argutite (germanium dioxide), Au incorporated on the Ge sublattice, total spin moment of 0 μB in the +1 charge state and 1 μB in the 0 charge state, with a metastable structure in the 0 charge state
functional: DD-r2SCAN
remark: such values missed their lab check
Franck–Condon shift dFC in charge state +1, from the geometry of charge state 0: 1.19 eV
Huang–Rhys factor in charge state +1, starting from the geometry of charge state 0: 17
effective phonon energy at charge +1, +1/0 configuration coordinate: 65 meV
Franck–Condon shift dFC in charge state 0, from the geometry of charge state +1: 1.18 eV
Huang–Rhys factor in charge state 0, starting from the geometry of charge state +1: 18
effective phonon energy at charge 0, +1/0 configuration coordinate: 60 meV

silicon, S at a substitutional site neighboring B at a substitutional site, overall spin moment 0 μB when the defect charge is +1, 1 μB when it is 0
functional: HISS
remark: such values missed their lab check
Franck–Condon shift dFC in charge state +1, from the geometry of charge state 0: 0.07 eV
Huang–Rhys factor in charge state +1, starting from the geometry of charge state 0: 2.4
effective phonon energy at charge +1, +1/0 configuration coordinate: 31 meV
Franck–Condon shift dFC in charge state 0, from the geometry of charge state +1: 0.06 eV
Huang–Rhys factor in charge state 0, starting from the geometry of charge state +1: 2.1
effective phonon energy at charge 0, +1/0 configuration coordinate: 30 meV